First-principles data

| Crystal | Symmetry | Method | Remark | E_f [eV per atom] |
|---|---|---|---|---|
| CaPb2Te2Se | Immm, no. 71 | PET-OMat-S (machine-learned potential) | - | -0.9 |
| VNO2Cl6 | Cmmm, no. 65 | DFT (LDA) | doubtful: it includes the strain energy of another functional's geometry | -0.8 |
| ordered Hg0.2Mg0.8S0.4Te0.6 | R3m, no. 160 | DFT-PBEsol | - | -0.9 |
| MnPt4Zn | P4/mmm, no. 123 | DFT-r2SCAN | not the ground state; doubtful: it includes the strain energy of another functional's geometry | -0.4 |